## In3Se (space group Imm2, no. 44)
HSE06 results
average DOS within approximately ±0.2 eV of the Fermi level: 0.267 states/eV per atom
average band velocity magnitude at EF: 9.841 10⁵ m/s